Calculated properties

HSE06 on r2SCAN geometries predicts that a Zn atom (bonded to 4 O; 3.71 Å from the defect) at interstitial H (charge -1; as a hydroxyl; nearest metals Ga at 2.4 Å, Zn at 2.4 Å, Zn at 2.6 Å, Zn at 2.7 Å and Zn at 2.9 Å) in amorphous oxide with a metal composition of In:Ga:Zn = 2:1:2 (remark: such values missed their lab check; a learned potential made the glass; metals trap two of the electrons, and in HSE06 such forms are almost never as stable as charge +1; includes a lasting rearrangement of the glass) has a ⁶⁷Zn quadrupole coupling constant (C_Q) of -9.8 MHz.

transition-state theory on optB88-vdW//r2SCAN+rVV10 gives the reaction [C5H4N]* + Ru(tmm)(CO)3 → [C5H4N]Ru(tmm)(CO)2* + CO (Ru(tmm)(CO)3 = tricarbonyl(trimethylenemethane)ruthenium) at a full inhibitor layer of pyridine (bound by pyridine → C5H4N* + H*; 3.8 per nm²), less one molecule per cell, on clean TiSi<sub>2</sub>(001) with the C54 structure (in-plane cell area 1.57 nm², pressure of the gas 10 Pa) (remark: not checked against measurements; a structure isn't fully relaxed; an upper limit; from a constrained structure, not a true saddle; the final products' energy is unknown; the slab has a lower form; the true top may be higher; with estimated vibrations) a log10 of the site-normalized net reaction rate in s⁻¹ at 150 °C, with competing channels neglected of -22.8, a log10 of the site-normalized net reaction rate in s⁻¹ at 250 °C, with competing channels neglected of -18.9 and a log10 of the site-normalized net reaction rate in s⁻¹ at 350 °C, with competing channels neglected of -16.2.

r2SCAN+rVV10 with HSE06 band edges predicts that interstitial Cu in α-SnO (P4/nmm) (with the pure elements as reservoirs) (remark: an unsure finite-size correction; a lower state may be missing; not checked against measurements) has an E<sub>form</sub> (E<sub>F</sub> at midgap) of 1.74 eV and an energetically most favorable charge state, Fermi level halfway between VBM and CBM of 1 e.

r2SCAN meta-GGA gives tantalum substituting for zinc in ZnO a Bader charge of the Ta atom in charge state +3 of 2.85 e.

LC-ωPBE-D3(BJ)/SMD//B3LYP-D4 with no outer waters predicts that the aqueous equilibrium [Ga(H2O)6]³⁺ + CH3S⁻ ⇌ [Ga(CH3S)(H2O)5]²⁺ + H2O (ligand, in any protonation state: methanethiolate) (remark: the same calculation in ωB97M-V/SMD missed its lab check; the method's mean absolute error on like measurements is 8.8 log units) has a log stability constant (log₁₀ K) at 25 °C of 23.1.

HSE06 on r2SCAN geometries predicts that a Ga atom (neighbours O at 1.90, 1.91, 1.95, 2.06 and 2.15 Å; nearest metal In at 3.11 Å; 2.55 Å from the defect) at interstitial H (charge +1; as a hydroxyl; nearest metals Zn at 2.5 Å, Ga at 2.6 Å, Zn at 2.6 Å, In at 2.6 Å and In at 2.8 Å) in low-density a-InGaZnO<sub>4</sub> model with ρ = 4.75 g·cm⁻³ (remark: such values missed their lab check; a learned potential made the glass) has a C_Q(⁷¹Ga) of 15.8 MHz and a quadrupolar asymmetry parameter η<sub>Q</sub> of 0.28.

r2SCAN meta-GGA gives a freestanding 1.55-nm-diameter nanowire oriented along the [111] direction of AlRh (Pm-3m) (longitudinal transport at 300 K, one 74-atom Al<sub>37</sub>Rh<sub>37</sub> unit per period) (remark: not checked against measurements; a slightly lower magnetic state may exist; the k-mesh may miscount a channel) a Sharvin conductance of 8.81 G₀, an area-normalized ballistic conductance of 0.360 ×10¹⁵ S/m², a ballistic conductance per unit area relative to bulk of 0.861 and a conductivity normalised by its bulk value at the same constant τ of 0.291.

optB88-vdW//rev-vdW-DF2 predicts that N transfer from adsorbed CH<sub>2</sub>C(CH)N to the Ni/Si-terminated NiSi(010) surface (unit cell with b < a < c) to give CH<sub>2</sub>CCH* and N* (remark: not checked against measurements) has a ΔE<sub>rxn</sub> (species adsorbed separately) of -0.89 eV.

ωB97X-D3(BJ) gives gaseous Ir(OAc)2⁺ (triplet, cation of: bis(acetato)iridium) a Hirshfeld atomic charge of Ir of 0.67 e, a Hirshfeld charge on each acetato ligand of 0.17 e, a Hirshfeld ρ<sub>s</sub>(Ir) of 1.71 and a Hirshfeld spin population on each acetato ligand of 0.14.

DFT-LDA gives a parallel bilayer of BN in Ab Ab stacking (0.5 GPa pressure applied perpendicular to the layers, first letter is the lowest site, anion sites in capitals) (remark: not checked against measurements) an energy (enthalpy) relative to Ab Bc stacking of 32.17 meV per unit cell and a spacing of the atomic planes bounding the van der Waals gap of 3.504 angstrom.

r2SCAN+rVV10 predicts that Al(110) + 4.4 S/nm² (adsorbed on the bare surface) (0.90 nm^2 surface supercell) (remark: a rebuilt layer, which a real surface needn't reach; from a provisional projection) has a mean ICOHP in the starting surface of the aluminum–aluminum back bonds that remain intact, surface Al subsequently bonded to 1 added S of -1.96 eV and a post-modification mean ICOHP of surviving Al-Al back bonds at surface Al bonded to 1 added S of -1.76 eV.

r2SCAN+rVV10//rev-vdW-DF2 predicts that adsorbed CH<sub>3</sub>NCO on Ru(10-11) (remark: the same calculation in rev-vdW-DF2 missed its lab check) has a ΔE<sub>ads</sub> (negative for stable adsorption) of -2.43 eV and a formation energy relative to CH<sub>4</sub>(g), NH<sub>3</sub>(g), H<sub>2</sub>O(g) and H<sub>2</sub>(g) of 1.78 eV.